Calculated properties

Compound  Space group  Method  Mean hole mass [mₑ]
AlSiSe3  R-3  r2SCAN+rVV10, averaged at 300 K  0.97